First-principles data

## the reactant complex of the gas-phase oxidative addition Rh(EtCp) + CH3OH → RhH(CH3O)(EtCp), triplet
ωB97X-D3(BJ) results
oxygen–hydrogen distance for the bond that the reaction cleaves: 0.96 Å
MBO of the O–H bond that breaks in the reaction: 0.96
r_Rh–O (bond formed during the reaction): 2.24 Å
Mayer bond order (MBO) of the Rh–O bond created during the reaction: 0.20
r_Rh–H (bond formed during the reaction): 2.76 Å
Mayer bond order (MBO) of the Rh–H bond created during the reaction: 0.00